Simulation summary

Q: What does harmonic transition-state theory on rev-vdW-DF2 give for the elementary step RuOF4* + Zn* → RuOF3* + ZnF* on Ru(0001) (remark: this method missed its lab check on barriers; the saddle is only one stage's, and another may be higher; DFT didn't follow the whole path)?
A: The log₁₀(k_1/s⁻¹), forward step, per site with θ = 1 for each adsorbed reactant, T = 200 °C is 12.8, the log₁₀(k_1/s⁻¹), forward step, per site with θ = 1 for each adsorbed reactant, T = 300 °C is 12.8, the log₁₀(k_1/s⁻¹), forward step, per site with θ = 1 for each adsorbed reactant, T = 400 °C is 12.7 and the log10 of the reverse rate coefficient in s⁻¹ per surface site at 300 °C, for unit coverages of the reacting species is 6.5.